Calculated properties

DFT (r2SCAN) run on YPt3P (space group I4mm) finished: DOS at the Fermi level = 0.35 per eV per atom
r2SCAN+rVV10 run on C15H12AuNO2 (space group P-1) finished: ⟨q_Bader⟩(N) = -1.56 e, ⟨q_Bader⟩(H) = 0.07 e, ⟨q_Bader⟩(Au) = 0.22 e, ⟨q_Bader⟩(C) = 0.19 e, ⟨q_Bader⟩(O) = -1.20 e
DFT (r2SCAN) run on ReO2 (space group Pbcn) finished: electron occupation of the 5d subshell per rhenium atom = 4.7, barycentre of the filled part of the Re 5d band referenced to the valence band edge E_v = -4.58 eV, electron occupation of the 2p subshell per oxygen atom = 4.9, barycentre of the filled part of the O 2p band referenced to the valence band edge E_v = -5.89 eV
DFT (r2SCAN) run on fcc K finished: CIE L* = 97, a* coordinate in CIELAB color space = -1, colour coordinate b* = 4, C* = 4